Q: What does DFT-PBEsol give for the (011̄2) facet of Co (cobalt metal) in P6₃/mmc (16.0 Å thick slab, relaxed (1×1) surface cell, cleaved between planes 0.97 Å apart, topmost Co atom)?
A: The outward displacement from the ideal bulk position is -0.11 angstrom, the lateral atomic relaxation from the bulk-truncated position is 0.04 angstrom, the net Bader charge is 0.00 e, the minimum Co-Co distance is 2.351 angstrom and the on-site magnetic moment m is 1.85 μB.

Task: estimate the DFT-PBEsol result for the [011] step on the (100) surface of Ni (nickel) in Fm3̄m (vicinal (7 1̄ 1), 8.6 Å terraces, step height 1 ML, no reconstruction, avg. over Ni sites with CN = 8 for r_cut = 2.94 Å).
Answer: atomic shift from the bulk-truncated position perpendicular to the vicinal plane (positive toward the vacuum) -0.05 angstrom, mean bond-length relaxation (d − d_bulk)/d_bulk -1.1 %, occupied d-band center relative to the Fermi level -1.72 eV and on-site magnetic moment m 0.73 μB

Q: What does DFT (r2SCAN) give for the (111) facet of TaN (tantalum mononitride) in Fm3̄m (relaxed 1×1 slab with Ta and N terminations, thickness 17.8 Å, interlayer spacing at the cut 1.27 Å, N-terminated surface, Ta at a depth of 0.84 Å from the outermost atom) (remark: in r2SCAN the structure is unstable, or nearly so, even before it's strained; may depend on the slab's thickness; the slab may have begun to change phase, so it may depend on the thickness; the clean faces are a reconstruction, which may need heat to form; the slab has begun to turn into another phase)?
A: The outward displacement from the ideal bulk position is 0.47 angstrom, the lateral atomic relaxation from the bulk-truncated position is 1.78 angstrom, the net Bader charge is 2.31 e and the closest Ta-N contact is 1.981 angstrom.

Task: estimate the DFT (r2SCAN) result for the (10-14) surface of SiC in P63mc (4H polytype, 16.5 Å slab, relaxed in the 1×1 cell, cut between atomic planes 0.16 Å apart, with Si outermost on one side and C on the other, on the side cut with Si outermost, for the outermost Si atom) (remark: may depend on the slab's thickness).
Answer: outward displacement from the ideal bulk position -0.04 angstrom, lateral atomic relaxation from the bulk-truncated position 0.62 angstrom, net Bader charge 1.36 e, closest Si-C contact 1.912 angstrom and on-site magnetic moment m 0.26 μB

Task: estimate the DFT (r2SCAN) result for the (100) surface of BaTiO3 in P4mm (tetragonal perovskite structure, 15.9 Å slab, relaxed in the 1×1 cell, cut between atomic planes 1.99 Å apart, with Ti and O outermost on one side and Ba and O on the other, on the side cut with Ti and O outermost, for the outermost O atom) (remark: in r2SCAN the structure is unstable, or nearly so, even before it's strained; may depend on the slab's thickness).
Answer: outward displacement from the ideal bulk position 0.02 angstrom

Q: What does DFT (r2SCAN) give for the (210) surface of NiAl in Pm-3m (15.4 Å slab, relaxed in the 1×1 cell, cut between atomic planes 0.64 Å apart, with Ni outermost on one side and Al on the other, on the side cut with Ni outermost, for the Ni atom 1.14 Å below the outermost atom) (remark: r2SCAN probably overstates the clean faces' magnetism)?
A: The outward displacement from the ideal bulk position is -0.02 angstrom, the lateral atomic relaxation from the bulk-truncated position is 0.05 angstrom, the net Bader charge is -1.54 e and the closest Ni-Al contact is 2.428 angstrom.